First-principles data

* Sc2RuAl (Fm-3m), on the lattice of Sc2RuCo: r2SCAN density of states N(E) averaged over approximately EF ± 0.2 eV 0.476 states/eV per atom, ⟨vF⟩ 4.993 10⁵ m/s, free-carrier plasma energy averaged over all directions 4.614 eV, direction-averaged ρλ 12.00 10⁻¹⁶ Ω m²
* Zn2Ca3P4 (C2/m): rVV10 (remark: doubtful: it includes the strain energy of another functional's geometry) formation energy per atom -0.88 eV atom⁻¹
* Au2RbCs5Br4 (C2): r2SCAN maximum zone-centre phonon frequency ω_max of the modelled cell 82.01 1/cm, ΔE_mix vs. Immm Rb3AuBr2 and Immm Cs3AuBr2 2.095 meV per atom
* Zn6S5O (Pm): HSE06 formation energy per atom -1.00 eV atom⁻¹